According to DFT (PBEsol), a (100)-oriented NbGaO4 surface (I-4m2) (3.8 Å thick layer) has a mean distance to the nearest neighbour of 1.881 Å, a distance between the film's outermost nuclei of 3.076 Å and a shortest distance between two atoms of 1.807 Å.

At the revPBE level, Si5C3 (P-43m) shows a volume of 12.8 Å³ per atom.

At the DFT (PBE) level, a neutral nitrogen-site vacancy (V(N)) (next to 6 Ti) in Ti2ZrN3 (P-3m1) (24-atom cell, chemical potentials of the pure elements) shows a formation energy of 2.61 eV.

According to DFT (PBE), a (111)-oriented vacancy-ordered double perovskite PbCs2Cl6 surface (18.8 Å thick layer) has a mean distance to the nearest neighbour of 2.840 Å, a distance between the film's outermost nuclei of 15.50 Å and a shortest distance between two atoms of 2.564 Å.